{"formula": "V3C2N", "sg": "Immm, #71", "case": "ε_biax = +1.5% in the (001) plane, all other strains zero", "xc": "MACE-MPA-0 (machine-learned potential)", "strain energy E_s [meV/atom]": 8.964, "average in-plane normal stress (+ tensile, − compressive) [GPa]": 10.29}
{"formula": "Ca5B3O9F", "sg": "Cm, #8", "case": "+0.75% [010] uniaxial strain", "xc": "DFT (r2SCAN)", "strain energy E_s [meV/atom]": 0.286, "σ_uniaxial (tensile > 0) [GPa]": 0.974}